Calculated properties

- Ta8Ag (space group No. 139): r2SCAN+SOC near-Fermi-level density of states (DOS, window half-width ≈ 0.4 eV) 0.891 states/eV per atom
- Mn3GaN (space group Pm-3m): r²SCAN near-Fermi-level density of states (DOS, window half-width ≈ 0.4 eV) 0.737 states/eV per atom, electron spin polarization in an energy window around E_F -35.76 %, largest atomic spin magnetic moment 2.866 μB; vs experimental value: ordered moment 2.34 μB (cubic, for Mn, 4.2 K)
- La4As3Se (space group No. 13): HISS near-Fermi-level density of states (DOS, window half-width ≈ 0.4 eV) 0.225 states/eV per atom
- SrIrRhO6 (space group No. 149), neutral hydrogen interstitial defect, supercell of 27 atoms: r²SCAN near-Fermi-level density of states (DOS, window half-width ≈ 0.4 eV) 0.386 states/eV per atom, electron spin polarization in an energy window around E_F 7.77 %, total spin moment m_s of the cell 7.049 μB, largest atomic spin magnetic moment 0.992 μB
- Nb3Al5 (space group No. 123), lead substituting for aluminum (next to 6 Al and 6 Nb), 1 in every 20 substituted: r²SCAN near-Fermi-level density of states (DOS, window half-width ≈ 0.4 eV) 0.433 states/eV per atom
- Y6Ge2SbSe3 (space group No. 2), neutral germanium monovacancy, supercell of 36 atoms: GGA-PBEsol near-Fermi-level density of states (DOS, window half-width ≈ 0.4 eV) 0.309 states/eV per atom
- θ-manganese mononitride (space group No. 139), vanadium substituting for manganese, 1 in every 16 substituted: r²SCAN near-Fermi-level density of states (DOS, window half-width ≈ 0.4 eV) 0.331 states/eV per atom, electron spin polarization in an energy window around E_F -7.42 %, largest atomic spin magnetic moment 3.506 μB
- Pt3Al (space group I4/mcm), W substituting for Pt (site 1 of 2), 16.7% W: HISS near-Fermi-level density of states (DOS, window half-width ≈ 0.4 eV) 0.521 states/eV per atom
- Pd2Ag7 (space group No. 189), cadmium substituting for silver (13-fold site), 1 in every 21 substituted: r2SCAN+rVV10 near-Fermi-level density of states (DOS, window half-width ≈ 0.4 eV) 0.294 states/eV per atom
- Ti5Ga2N3 (space group No. 166): WC near-Fermi-level density of states (DOS, window half-width ≈ 0.4 eV) 0.469 states/eV per atom
- BaAu2AlSn (space group No. 129): GGA-PBEsol near-Fermi-level density of states (DOS, window half-width ≈ 0.4 eV) 0.478 states/eV per atom
- NiCu3 (space group No. 166), gold substituting for copper (site 3 of 4), 16.7% Au doping: GGA-PBEsol near-Fermi-level density of states (DOS, window half-width ≈ 0.4 eV) 0.703 states/eV per atom
- HfZr2Cu (space group No. 123), tantalum substituting for hafnium, 1 in every 8 substituted: rev-vdW-DF2 near-Fermi-level density of states (DOS, window half-width ≈ 0.4 eV) 0.903 states/eV per atom
- La12Y3Sc (space group No. 123): vdW-DF-cx near-Fermi-level density of states (DOS, window half-width ≈ 0.4 eV) 1.515 states/eV per atom
- CaMg2Zn9 (space group No. 12): r²SCAN near-Fermi-level density of states (DOS, window half-width ≈ 0.4 eV) 0.264 states/eV per atom
- LiZrCu4 (space group No. 216): rSCAN near-Fermi-level density of states (DOS, window half-width ≈ 0.4 eV) 0.511 states/eV per atom
- Zr4Se2Te3S3 (space group No. 8): rVV10 near-Fermi-level density of states (DOS, window half-width ≈ 0.4 eV) 0.185 states/eV per atom, G_H 18.27 GPa, polycrystalline Young's modulus (Hill) 45.20 GPa, frequency of the highest optical mode at Γ in the computed cell 289.5 1/cm, enthalpy of mixing ΔH_mix from the Pm end members Zr2SeTe3 and Zr2SeS3 14.85 meV per atom, Poisson's ratio (Hill) 0.237
- TiPt3Se8 (space group No. 164): GFN1-xTB (tight binding) near-Fermi-level density of states (DOS, window half-width ≈ 0.4 eV) 0.711 states/eV per atom
- Ta6OsRu (space group No. 12): HSE near-Fermi-level density of states (DOS, window half-width ≈ 0.4 eV) 0.436 states/eV per atom
- Ba8Ag2AsP (space group No. 12): HSE near-Fermi-level density of states (DOS, window half-width ≈ 0.4 eV) 0.757 states/eV per atom
- Au2Ga2Sb (space group No. 194), neutral antimony monovacancy, supercell of 30 atoms: GGA-PBEsol near-Fermi-level density of states (DOS, window half-width ≈ 0.4 eV) 0.353 states/eV per atom
- RuCuZn2 (space group No. 12): r2SCAN+rVV10 near-Fermi-level density of states (DOS, window half-width ≈ 0.4 eV) 0.529 states/eV per atom
- pentaniobium trisilicide (space group No. 69), iridium substituting for silicon (10-fold site), 1 in every 12 substituted: r2SCAN+SOC near-Fermi-level density of states (DOS, window half-width ≈ 0.4 eV) 0.428 states/eV per atom
- Ti5Nb3C2N6 (space group No. 6), antimony substituting for niobium (next to 1 C and 5 N), 1 in every 6 substituted: GGA-PBEsol near-Fermi-level density of states (DOS, window half-width ≈ 0.4 eV) 0.395 states/eV per atom